compound & symmetry & case & theory & remark & magnetization M [μB per atom] \\
\hline
NpSi2 & C2/c & +1.5% biaxial strain in the (001) plane & r2SCAN meta-GGA & - & 0.00 \\
Co$_{2}$Fe$_{3}$MnNi$_{2}$ & Amm2, orthorhombic & at p = 10 GPa & optPBE-vdW & - & 1.05 \\
NaCrHfTe4 & Cm & - & AM05 & - & 0.43 \\
Co$_{5}$P$_{2}$Y$_{2}$ & P4/mmm, tetragonal & - & MS-PBEl & - & 0.12 \\
BPd$_{3}$Sm & Pm-3m, cubic & - & r2SCAN meta-GGA & - & 1.13 \\
CoFe$_{3}$VZr & R3m, rhombohedral & at the lattice parameters of ZrNbFe$_{3}$Co & DFT (PBEsol) & doubtful & 0.00 \\
C$_{14}$H$_{8}$Fe$_{2}$N$_{6}$O$_{4}$S$_{4}$ & P-1, triclinic & at p = 6 GPa & r2SCAN+D3(BJ) & - & 0.05 \\
LaO$_{8}$RuSr$_{3}$Zn & Amm2, orthorhombic & (100) biaxial strain, ε = -1.6% & r2SCAN meta-GGA & - & 0.21 \\
Y2Mn3FeSi4 & P-4m2 & - & DFT-LDA & - & 0.59 \\
C$_{4}$Cr$_{2}$TaZr & P2/m, monoclinic & at the lattice parameters of Cr$_{2}$TaNbC$_{4}$ & r2SCAN+rVV10 & - & 0.53 \\
CoRuAl & I4mm & - & AM05+SOC & - & 0.68 \\
LuNi$_{2}$ & Fd-3m, cubic & at the lattice parameters of ScNi$_{2}$ & r2SCAN meta-GGA & - & 0.00 \\
LiO$_{6}$Pb$_{2}$Ru & R3, rhombohedral & - & HSE06 hybrid DFT & - & 0.12 \\
Hf4MnCu & P4/mmm & - & DFT-LDA & - & 0.04 \\
CoF$_{6}$Ga & R-3, rhombohedral & +1.5% [0001] uniaxial strain, lateral dimensions fixed & v2-sregTM & - & 0.50 \\
Cr$_{4}$LaSe$_{8}$ & R-3m, rhombohedral & spin-polarized, FM & r2SCAN meta-GGA & - & 0.85 \\